polar orthorhombic (Pca21) HfO2 with Cd on 6.25% of the cation sites and compensating vacancies on 3.12% of the O sites, stress-free, one quasi-random Hf30Cd2O62 cell, uniform polarization reversal with the polar and spacer layers swapping roles by r2SCAN+rVV10 -> mean travel of the anions relative to the cations 0.539 Å, effective charge of an anion over its travel -1.95 e
Pca2₁ Hf0.5Zr0.5O2 with 6.25% Ga on cation sites, compensated by vacancies on 1.56% of O sites, biaxially strained (+1%) (001) film, single Hf15Zr15Ga2O63 SQS, coherent polarization reversal through the tetragonal structure by r2SCAN+rVV10 (remark: the tetragonal structure is distorted) -> mean travel of the anions relative to the cations 0.459 Å, effective charge of an anion over its travel -1.92 e
Ce-doped polar orthorhombic ZrO2 (Pca2₁) with Ce on 6.25% of cation sites, uniform switching with polar-spacer interchange, (001) film, ε_biax = +1%, one quasirandom Zr30Ce2O64 cell by r2SCAN+rVV10 -> mean travel of the anions relative to the cations 0.535 Å, effective charge of an anion over its travel -1.92 e
polar o-HfO2 co-doped on the cation sublattice with In (3.12%) and Nb (3.12%), stress-free, single Hf30InNbO64 special quasirandom structure, collective polarization reversal through the Pbcm intermediate with oxygen crossing the cation planes by r2SCAN+rVV10 -> mean travel of the anions relative to the cations 0.691 Å, effective charge of an anion over its travel -2.04 e
Pca2₁ Hf0.5Zr0.5O2 with 6.25% Y on cation sites, compensated by vacancies on 1.56% of O sites, uniform switching with polar-spacer interchange, (111) film, ε_biax = +1%, one quasirandom Hf15Zr15Y2O63 cell by r2SCAN+rVV10 -> mean travel of the anions relative to the cations 0.510 Å, effective charge of an anion over its travel -1.96 e
hafnium-doped wurtzite Al0.75Sc0.25N (12.5% of the cation sites) with 4.17% compensating cation vacancies, cell relaxed to zero stress, single Al28Sc12Hf6N48 SQS, all units switched together via the layered hexagonal phase by r2SCAN+rVV10 -> mean travel of the anions relative to the cations 0.854 Å, effective charge of an anion over its travel -3.04 e
Ti-doped polar orthorhombic HfO2 (Pca2₁) with Ti on 6.25% of cation sites, ε = -3% (biaxial), (001) film, Hf30Ti2O64 SQS supercell, uniform P reversal, oxygen moving across the cation planes via a Pbcm structure by r2SCAN+rVV10 -> mean travel of the anions relative to the cations 0.661 Å, effective charge of an anion over its travel -1.94 e
W-doped polar orthorhombic (Pca2_1) Hf0.5Zr0.5O2 with W on 12.5% of the cation sites and compensating vacancies on 6.25% of the cation sites, 0 GPa, one Zr14Hf12W4O64 quasirandom supercell, spatially uniform +P to −P switching, tetragonal pathway by r2SCAN+rVV10 (remark: the polar phase is strongly distorted; the tetragonal structure is distorted) -> mean travel of the anions relative to the cations 0.428 Å, effective charge of an anion over its travel -1.89 e